| Crystal | Theory | Remark | Bond dissociation energy at 0 K [eV] |
|---|---|---|---|
| the gas-phase dissociation Si(OMe)3(OiPr) → Si(OMe)3 + OiPr | r2SCAN-D4//ωB97X-D3(BJ) | not checked against measurements | 5.06 |